| Crystal | Space group | Method | Result |
|---|---|---|---|
| (10-14)-oriented C<sub>3</sub>Hf<sub>2</sub>Ta<sub>2</sub> surface | #166 | LDA | surface energy 3.04 J/m² |
| ordered CdSe<sub>0.2</sub>S<sub>0.8</sub> | #160 | r²SCAN | net magnetic moment 0.00 μB per atom |